Simulation summary

We ran DFT (PBEsol) on a single Mo adatom on Ni-substituted Cu(111) (Ni in 1/4 of the top layer) (remark: not checked against measurements; the added element's arrangement is assumed) and found that its minimum activation energy for surface diffusion by hopping is 0.538 eV.